Calculated properties

Q: What does r²SCAN+rVV10 give for FeLa4Sb2Se10 (Pbcm, orthorhombic)?
A: The electron DOS mass m_de is 2.7 m_0, the effective density of states in the conduction band at room temperature is 1.1e+20 cm⁻³, the energy separation to the next conduction band of the same spin is 0.08 eV, the hole mass is 2.5 m_0, the hole DOS mass m_dh is 3.3 m_0 and the effective DOS N_v (T = 300 K) is 1.5e+20 cm⁻³.

Task: estimate the r2SCAN meta-GGA result for Ba7BrClF12 (P-6).
Answer: electron DOS mass m_de 0.66 m_0, effective density of states in the conduction band at room temperature 1.3e+19 cm⁻³, energy difference between the first and second conduction bands 0.63 eV, hole mass 3.2 m_0, hole DOS mass m_dh 7.1 m_0 and effective DOS N_v (T = 300 K) 4.8e+20 cm⁻³

Q: What does r²SCAN+rVV10 give for C13H9NO2 (P2_1, monoclinic)?
A: The electron DOS mass m_de is 9.5 m_0, the effective density of states in the conduction band at room temperature is 7.3e+20 cm⁻³, the energy difference between the first and second conduction bands is 0.00 eV, the hole mass is 23 m_0, the hole DOS mass m_dh is 17 m_0 and the effective DOS N_v (T = 300 K) is 1.7e+21 cm⁻³.

Q: What does r²SCAN+rVV10 give for AtBiRaSr (R3m, rhombohedral)?
A: The electron DOS mass m_de is 0.15 m_0, the effective density of states in the conduction band at room temperature is 1.5e+18 cm⁻³, the energy difference between the first and second conduction bands is 1.49 eV, the hole mass is 2.0 m_0, the hole DOS mass m_dh is 3.1 m_0 and the effective DOS N_v (T = 300 K) is 1.4e+20 cm⁻³.

Task: estimate the r2SCAN meta-GGA result for Ba2H5Ir (I4mm, tetragonal).
Answer: electron DOS mass m_de 1.9 m_0, effective density of states in the conduction band at room temperature 6.5e+19 cm⁻³, energy difference between the first and second conduction bands 0.66 eV, hole mass 1.9 m_0, hole DOS mass m_dh 5.0 m_0 and effective DOS N_v (T = 300 K) 2.8e+20 cm⁻³

Q: What does r²SCAN+rVV10 give for (CH3NH3)2AgRuCl6 (P-1)?
A: The electron DOS mass m_de is 19 m_0, the effective density of states in the conduction band at room temperature is 2.1e+21 cm⁻³, the energy separation to the next conduction band of the same spin is 1.28 eV, the hole mass is 8.0 m_0, the hole DOS mass m_dh is 4.9 m_0 and the effective DOS N_v (T = 300 K) is 2.7e+20 cm⁻³.

Q: What does r2SCAN meta-GGA give for AlCrV (I4mm, tetragonal)?
A: The electron DOS mass m_de is 1.4 m_0, the effective density of states in the conduction band at room temperature is 4e+19 cm⁻³, the energy separation to the next conduction band of the same spin is 0.88 eV, the energy separation to the opposite-spin conduction band minimum is 0.07 eV, the hole mass is 2.0 m_0 and the hole DOS mass m_dh is 4.6 m_0.

Q: What does r²SCAN+rVV10 give for Cs2RbCd2Br7 (I4/mmm)?
A: The electron DOS mass m_de is 0.46 m_0, the effective density of states in the conduction band at room temperature is 7.7e+18 cm⁻³, the energy difference between the first and second conduction bands is 1.33 eV, the hole mass is 3.4 m_0, the hole DOS mass m_dh is 7.3 m_0 and the effective DOS N_v (T = 300 K) is 4.9e+20 cm⁻³.

Task: estimate the r²SCAN+rVV10 result for Cl8H2IrNa (C2/m, monoclinic).
Answer: electron DOS mass m_de 16 m_0, effective density of states in the conduction band at room temperature 1.5e+21 cm⁻³, energy separation to the next conduction band of the same spin 0.00 eV, hole mass 4.6 m_0, hole DOS mass m_dh 4.6 m_0 and effective DOS N_v (T = 300 K) 2.5e+20 cm⁻³

Task: estimate the r2SCAN meta-GGA result for wurtzite-stannite Cu2S4SnZn.
Answer: electron DOS mass m_de 0.13 m_0, effective density of states in the conduction band at room temperature 1.2e+18 cm⁻³, energy difference between the first and second conduction bands 0.48 eV, hole mass 0.88 m_0, hole DOS mass m_dh 1.2 m_0 and effective DOS N_v (T = 300 K) 3.3e+19 cm⁻³

Q: What does r²SCAN+rVV10 give for Pu2SnCl8 (C2/m)?
A: The electron DOS mass m_de is 29 m_0, the effective density of states in the conduction band at room temperature is 4e+21 cm⁻³, the energy separation to the next conduction band of the same spin is 0.00 eV, the hole DOS mass m_dh is 25 m_0, the effective DOS N_v (T = 300 K) is 3.2e+21 cm⁻³ and the separation of the two highest valence bands in the VBM spin channel is 0.00 eV.

Task: estimate the r²SCAN+rVV10 result for C5H5CuN4 (Pca2_1, orthorhombic).
Answer: electron DOS mass m_de 11 m_0, effective density of states in the conduction band at room temperature 9.1e+20 cm⁻³, energy difference between the first and second conduction bands 0.00 eV, hole mass 4.3 m_0, hole DOS mass m_dh 9.4 m_0 and effective DOS N_v (T = 300 K) 7.3e+20 cm⁻³

Task: estimate the r²SCAN+U result for Li4Mn5O10 (P-1, triclinic).
Answer: electron DOS mass m_de 2.1 m_0, effective density of states in the conduction band at room temperature 7.5e+19 cm⁻³, energy separation to the next conduction band of the same spin 0.38 eV, hole mass 3.6 m_0, hole DOS mass m_dh 7.5 m_0 and effective DOS N_v (T = 300 K) 5.2e+20 cm⁻³

Q: What does r2SCAN meta-GGA give for Ga4LaNaS8 (Fddd, orthorhombic)?
A: The electron DOS mass m_de is 0.78 m_0, the effective density of states in the conduction band at room temperature is 1.7e+19 cm⁻³, the energy difference between the first and second conduction bands is 0.43 eV, the hole mass is 1.5 m_0, the hole DOS mass m_dh is 1.8 m_0 and the effective DOS N_v (T = 300 K) is 5.9e+19 cm⁻³.

Task: estimate the r²SCAN+U result for La2NiO12Ra2W2 (R-3m, rhombohedral).
Answer: electron DOS mass m_de 6.5 m_0, effective density of states in the conduction band at room temperature 4.2e+20 cm⁻³, energy separation to the next conduction band of the same spin 0.07 eV, energy separation to the opposite-spin conduction band minimum 0.00 eV, hole mass 2.0 m_0 and hole DOS mass m_dh 5.0 m_0

Task: estimate the r2SCAN meta-GGA result for Li8O6Tc (R-3, rhombohedral).
Answer: electron DOS mass m_de 9.8 m_0, effective density of states in the conduction band at room temperature 7.7e+20 cm⁻³, energy separation to the next conduction band of the same spin 0.02 eV, hole mass 5.7 m_0, hole DOS mass m_dh 6.4 m_0 and effective DOS N_v (T = 300 K) 4.1e+20 cm⁻³